DFT results

crystal & symmetry & case & method & remark & result \\
\hline
clean Al(111) & - & surface Al atom (bonded to 9 Al, and to C of the adsorbate; 0.1 Å above the adsorbate-free surface's top heavy atom) beside reacted Mo(CO)6 (split into C6MoO5 (on Al) and O (on Al)), surface concentration Γ = 0.91 nm⁻² & r2SCAN on r2SCAN+rVV10 geometries & other products may be lower & Bader charge of Al (ground state) 0.94 e; Bader charge of Al (with the core hole, counting its charge) -0.36 e \\
TiN(111), with a full layer of O in the places of the next N, and H on one O in three & - & Al atom (in C2H6Al; bonded to 2 C, and to 2 O of the surface) of the adsorbed product of the step O-H* + AlMe3 → O-AlMe2* + CH4, coverage 1.08 per nm² & r2SCAN on r2SCAN+rVV10 geometries & an idealized termination; the product may have lower forms & Bader charge of Al (ground state) 2.35 e; Bader charge of Al (with the core hole, counting its charge) 2.52 e; adsorbate's gain of Bader electrons with the core hole (which overstates the charge transfer) 0.40 \\
cubic Cu (copper) & #225 & brittle cleavage along a (111) sheet of Al solutes occupying Cu lattice sites, 9.04 Al atoms/nm² (1 per 2 primitive in-plane cells), charge-neutral supercell, cleavage plane between atomic layers 2.06 Å apart, Al in the crystal prior to cleavage & r²SCAN & - & Bader charge of Al 1.36 e; shortest Al-Al distance 2.527 Å; expansion normal to the sheet 0.12 Å \\
α-Al2O3 & R-3c & C on O's site next to Ca on Al's site, charge +1, atom: Al with 3 O at 1.72 to 1.75 Å and 1 C at 1.93 Å, 1.9 Å from the defect & r²SCAN & - & Bader charge of Al (ground state) 2.44 e; change in the Bader charge of Al (from the perfect crystal) -0.07 e \\
AlN (aluminum nitride) & - & Be–O complex (Be$_\text{Al}$–O$_\text{N}$), charge 0, atom: Al with 1 O at 1.84 Å and 3 N at 1.87 to 1.88 Å, 1.8 Å from the defect & r²SCAN & - & Bader charge of Al (ground state) 2.41 e; change in the Bader charge of Al (from the perfect crystal) 0.01 e \\
cubic yttrium oxide & - & Al–Al complex (Al$_\text{Y}$–Al$_\text{Y}$), charge 0, on the Y site with 6 O at 2.25 to 2.33 Å and the Y site with 6 O at 2.28 Å, atom: Al with 5 O at 1.85 to 2.05 Å, part of the defect & r²SCAN & - & Bader charge of Al (ground state) 2.49 e \\
clean Ta(110) & - & Al atom (in C2H5Al; bonded to 2 C, and to 3 Ta of the surface) of reacted AlMe2Cl (split into C2H5Al (on Ta), H (on Ta) and Cl (on Ta)), surface concentration Γ = 0.81 nm⁻² & r2SCAN on r2SCAN+rVV10 geometries & other products may be lower & Bader charge of Al (ground state) 1.21 e; Bader charge of Al (with the core hole, counting its charge) 0.56 e; adsorbate's gain of Bader electrons with the core hole (which overstates the charge transfer) 1.33 \\
bare (0001) β-Si$_{3}$N$_{4}$ & - & Al atom (bonded to 3 C, and to N of the surface) of intact adsorbed AlEt3, surface concentration Γ = 0.67 nm⁻² & r2SCAN on r2SCAN+rVV10 geometries & the surface is metastable, as it has a lower form; at best metastable, as a reacted form is lower & Bader charge of Al (ground state) 2.31 e; Bader charge of Al (with the core hole, counting its charge) 2.37 e; adsorbate's gain of Bader electrons with the core hole (which overstates the charge transfer) 0.29 \\